a free-standing (001) film of 8 cation layers cut from polar orthorhombic (Pca21) HfO2, polar axis c, in-plane lattice relaxed, with areas as cut, bare, faces named by its polarization as cut
functional: r2SCAN on r2SCAN+rVV10 geometries
remark: not checked against measurements
energy of the uncleaved crystal above the bulk monoclinic phase (space group P21/c): 61.7 meV per cation

isolated slab with 8 metal-atom layers built from bulk P42/nmc ZrO$_2$ in the (112) orientation, indexed on a 3.6 × 3.6 × 5.2 Å cell, with 1 × (O replaced by NH) on each face per 37 Å² cell
functional: LDA on r2SCAN+rVV10 geometries
remark: not checked against measurements
energy of the uncleaved crystal above the bulk monoclinic phase (space group P21/c): 54.7 meV per cation